DFT results

formula & symmetry & case & method & remark & result \\
\hline
Ba$_4$BiO$_8$Y & Cmmm, #65 & - & SevenNet-0 (machine-learned potential) & - & lowest optical phonon at the zone centre (negative if imaginary) -81.46 cm⁻¹ \\
GaNiO$_6$Pb$_2$ & R3, #146 & - & CHGNet 0.3.0 (machine-learned potential) & - & lowest optical phonon at the zone centre (negative if imaginary) 72.03 cm⁻¹ \\
H$_6$Rb$_3$Rh & Fm-3m, #225 & - & PET-MAD-S 1.6 (machine-learned potential) & - & lowest optical phonon at the zone centre (negative if imaginary) 87.32 cm⁻¹ \\
BiSbSc$_2$Ti$_2$ & I4mm, #107 & - & r2SCAN & - & lowest optical phonon at the zone centre (negative if imaginary) 82.03 cm⁻¹ \\
Cl$_6$IrLiTl & P312, #149 & - & MACE-MPA-0 (machine-learned potential) & doubtful: it relaxed to a cell whose proportions differ from the given one's by over 8% & lowest optical phonon at the zone centre (negative if imaginary) 34.40 cm⁻¹ \\
C$_{10}$H$_6$O$_6$ & C2/c, #15 & at 6 GPa & PET-OMAD-S+D3(BJ) (machine-learned potential) & - & lowest optical phonon at the zone centre (negative if imaginary) 86.99 cm⁻¹ \\
AgIO$_2$Sr$_2$ & R-3m, #166 & - & PBEsol & - & lowest optical phonon at the zone centre (negative if imaginary) 51.51 cm⁻¹; mean electronic relative permittivity 4.282; onset of strong absorption (10 per μm) 3.184 eV; reflectance at 589 nm 15.67 %; refractive index at 589 nm 2.311; extinction coefficient at 589 nm 0.000 \\
Nb2Ti3Mo4 & P-3m1 & - & MACE-MPA-0 (machine-learned potential) & - & lowest optical phonon at the zone centre (negative if imaginary) 116.1 cm⁻¹ \\
F$_4$La$_2$S$_2$Sr & I4/mmm, #139 & - & PBEsol & - & lowest optical phonon at the zone centre (negative if imaginary) 72.91 cm⁻¹; mean electronic relative permittivity 4.578; long-wavelength refractive index (mean over directions) 2.140 \\
LaAlO$_3$ (lanthanum aluminum oxide) & Pm-3m, #221 & on the lattice of LaTiO3 & PET-OMat-S (machine-learned potential) & - & lowest optical phonon at the zone centre (negative if imaginary) -54.77 cm⁻¹ \\
N2SeU2 & P-3m1, no. 164 & - & PBEsol & - & lowest optical phonon at the zone centre (negative if imaginary) 104.3 cm⁻¹ \\
MgSe$_5$Sn$_4$ & I4/m, #87 & - & MACE-MPA-0 (machine-learned potential) & - & lowest optical phonon at the zone centre (negative if imaginary) -53.17 cm⁻¹ \\
Y3Pt2Hg3 & P-62m & - & SevenNet-0 (machine-learned potential) & - & lowest optical phonon at the zone centre (negative if imaginary) 36.35 cm⁻¹ \\
oxammite (C$_2$H$_{10}$N$_2$O$_5$) & - & - & HSE06+D3(BJ) & - & lowest optical phonon at the zone centre (negative if imaginary) 75.78 cm⁻¹ \\
Ge$_4$Hf$_3$Rh$_4$Ti & Pm, #6 & - & PET-OMat-S (machine-learned potential) & - & lowest optical phonon at the zone centre (negative if imaginary) 66.31 cm⁻¹ \\
HgS$_2$SeZn$_2$ & P3m1, #156 & - & PBEsol & - & lowest optical phonon at the zone centre (negative if imaginary) 25.28 cm⁻¹ \\